compound; theory; d_min (film–substrate) [Å]; interface dipole potential step ΔV [eV]
CoSi(100)/RuSe₂(100); r²SCAN+rVV10; 2.18; 0.06